Computed values

[PBEsol] Si: silicon with 4 C added, structure cf48ba: energy from the start = 0.87 eV